{"compound": "the reaction RhCl* → Rh* + Cl* on Rh(100)", "method": "optB88-vdW//rev-vdW-DF2", "remark": "the same calculation in rev-vdW-DF2 missed its lab check", "barrier height from the adsorbed reactant to the transition state [eV]": 0.17}
{"compound": "clean GaN(10-10) slab", "system": "surface Ga atom (bonded to 4 N, and to Al of the adsorbate; 1.1 Å below the adsorbate-free surface's top heavy atom) beside reacted AlMe2(OiPr) (split into C4H10AlO (on Ga and N) and CH3 (on Ga)), coverage = 1.01/nm2", "method": "r2SCAN ΔSCF on r2SCAN+rVV10 geometries", "remark": "its lab check passed, but had no case like this; other products may be lower", "EB(Ga 2p3/2) − EB(substrate Ga 2p3/2) [eV]": 0.19, "initial-state part of BE(Ga 2p3/2) − BE(substrate Ga 2p3/2) [eV]": 0.24, "final-state contribution to the Ga 2p3/2 core-level shift relative to the substrate peak [eV]": -0.05}
{"compound": "α-cristobalite SiO2(101) surface with 4.9 single silanol groups/nm²", "system": "reaction Ga-O-H* + SiH3(NiPr2) → Ga-O-SiH3* + HNiPr2 (next cycle's ligand exchange; following O-H* + GaMe3 → O-GaMe2* + CH4 and then O-GaMe2* + H2O → O-GaMe(OH)* + CH4 and then O-GaMe(OH)* + H2O → O-Ga(OH)2* + CH4; the grafted Ga is bonded to one O and one OH of the surface), simulation box cross-sectional area: 1.63 nm2", "method": "transition-state theory on HSE06-D3(BJ)//r2SCAN+rVV10", "remark": "r2SCAN+rVV10 missed its lab check on barriers; a barrierless path may exist; the reference surface relaxed to a lower form; the starting fragment isn't quite the equation's", "log₁₀ of the barrier-crossing rate constant (s⁻¹) from an intermediate at 100 °C": 1.4, "log₁₀ of the barrier-crossing rate constant (s⁻¹) from an intermediate at 200 °C": 3.6, "log₁₀ of the barrier-crossing rate constant (s⁻¹) from an intermediate at 300 °C": 5.0, "log₁₀ of the barrier-crossing rate constant (s⁻¹) from an intermediate at 400 °C": 6.1}
{"compound": "single O vacancy near where Al2O3 meets the As-terminated (001) face of GaAs", "system": "4.7 Å into the amorphous Al2O3 from interface 1, the upper As-terminated (001) face of GaAs against Al2O3, at a site bonded to 2 Al, Fermi level at the VBM of GaAs, against O2 molecules", "method": "hybrid DFT (HSE06)", "remark": "one site in one model; a lower structure may be missing; not checked against measurements", "formation energy, charge state +2 [eV]": 6.45}